DFT results

Ta2NbB2 in Cmmm was studied in r2SCAN, where its spin polarisation of the current, negative for the minority spin equals 0.00 %, its lowest plasma frequency of any direction equals 4.13 eV, its highest plasma frequency of any direction equals 5.39 eV, its resistivity times mean free path equals 15.5 10⁻¹⁶ Ω m², its resistivity times mean free path, along the best axis equals 11.7 10⁻¹⁶ Ω m² and its resistivity times mean free path, along the worst axis equals 18.6 10⁻¹⁶ Ω m².